First-principles data

When Sr5CdP2F (No. 140) (face: (0 0 1)) is calculated with r2SCAN, the weighted surface energy γ̄ (Wulff shape) is 0.61 J/m^2, the fraction of the Wulff shape covered by the predominant {hkl} family is 40 %, the Wulff shape flatness is 1.09, the equilibrium crystal shape (ECS) elongation is 1, the Wulff shape sphericity Ψ is 0.95 and the ΔE_f (5 nm particle) is -1.339 eV per atom. When HgSe3 (No. 5) is calculated with r2SCAN+rVV10, the formation energy per atom is -0.09 eV per atom. We ran r2SCAN on Zr5Ir3C (P63/mcm) and found that its formation energy per atom is -0.84 eV per atom. When NiNb7S16 (P2/m) is calculated with HSE06, the calculated E_g (direct) is 0.32 eV. When BiAuS2 (No. 62) is calculated with HSE06+D3, the mean atomic volume is 23.6 Å³ per atom. When cristobalite-type BAsO4 is calculated with HSE06, the calculated E_g (direct) is 7.28 eV and the calculated band gap including spin-orbit coupling is 6.88 eV. When Mo3SiB2 (No. 119) is calculated with r2SCAN, the magnetic moment per atom is 0.00 μB per atom. We ran r2SCAN on the ScNb2O6(11-1) surface (No. 14) and found that its r2SCAN E_ads(CH4, molecular) is -0.28 eV. We ran r2SCAN on the Ru7Nb3O20(100) surface (No. 11) (slab: large) and found that its meta-GGA (r2SCAN) adsorption energy for *H is 0.14 eV. We ran r2SCAN on SnHPO3 (No. 12) and found that its compression modulus is 13 GPa. When ZnScGaTiO6 (No. 11) is calculated with r2SCAN, the calculated energy gap is 2.15 eV. We ran r2SCAN on YSb5O14 (No. 4) and found that its magnetic moment per atom is 0.00 μB per atom.